Calculated properties

monoclinic Sr8VGe2O14 (C2) by PBE+U -> cell parameter a 19.12 angstrom, b 5.793 angstrom, c-axis length 7.408 angstrom, conventional unit-cell parameter β 109.3 deg